- strontium metagermanate (SrGeO3) [R32], under an applied pressure of 15 GPa: MACE-MPA-0 (machine-learned potential) (remark: without LO-TO splitting) highest phonon wavenumber at q = 0 (without LO–TO splitting) 785 cm^-1